formula	space group	method	remark	ΔE relative to the CuPt-type structure [meV atom⁻¹]
CuNi	P6̄m2	rSCAN	doubtful: it includes the strain energy of another functional's geometry	13.72
L10 PdFe	P4/mmm	SevenNet-0 (machine-learned potential)	-	-5.73
L10 PtCo	-	DFT (PBEsol)	doubtful: it includes the strain energy of another functional's geometry	-57.29
NiFe	Pm3̄m	EAM (force field)	-	-109.4
L10 NiPt	P4/mmm	r2SCAN meta-GGA	doubtful: it includes the strain energy of another functional's geometry	-24.70